Calculated properties

## solid In2(C8H15N2)2(Me)4 (C8H15N2 has SMILES CC(C)(C)N=C1CCC[N-]1), molecular crystal, space group P21/c, 4 formula units per primitive cell, hypothetical packing copied from the Al analogue
rev-vdW-DF2 results
remark: the real compound may be bridged, and far less volatile
average In–N bond length: 2.229 Å
average In–C bond length: 2.190 Å
closest approach of carbon and hydrogen atoms in different molecules: 2.68 Å
minimum intermolecular H–H distance: 2.17 Å
closest approach of nitrogen and hydrogen atoms in different molecules: 2.82 Å